InGaO3 (P61, hexagonal) (ε_[0001] = -3%, uniaxial) was studied in PBEsol, where its electron effective mass equals 0.32 electron masses.

CdMnS2 (Cm) (+0.5% biaxial strain in the (100) plane) was studied in PBEsol, where its electron effective mass equals 0.25 electron masses.

Pb3SnSeTe2S (C2) was studied in r²SCAN, where its electron effective mass equals 0.19 electron masses.

Within r2SCAN+D3(BJ), C14H8O2 (P21/c, monoclinic) (remark: doubtful) is found to have an electron effective mass of 2.59 electron masses.

Within mBJ, pyrite-type GeN2 (Pa-3, cubic) is found to have an electron effective mass of 0.59 electron masses.

Ga6PAs5 (C2) (+1% uniaxial strain along [100]) was studied in MVS, where its electron effective mass equals 0.40 electron masses.

Within HSE06, Cd6S5Te (R3, rhombohedral) (ε_[1-100] = +0.5%, uniaxial) is found to have an electron effective mass of 0.16 electron masses.

Within PBEsol, KH3NBr (P21, monoclinic) is found to have an electron effective mass of 0.47 electron masses.

AlGaPbBr6 (R3, rhombohedral) (ε_[11-20] = +0.5%, uniaxial) was studied in r2SCAN+D3(BJ) (remark: doubtful: the result may have an error that comes from the set-up or the analysis), where its electron effective mass equals 1.96 electron masses.

Within PBEsol, Mg2TaN3 (C2/m, monoclinic) is found to have an electron effective mass of 0.38 electron masses.

KTP-type RbTiPO5 (under 5 GPa) was studied in TASK (remark: doubtful), where its electron effective mass equals 2.24 electron masses.

CuC2N3 (Pnma, orthorhombic) was studied in r²SCAN (remark: doubtful), where its electron effective mass equals 0.62 electron masses.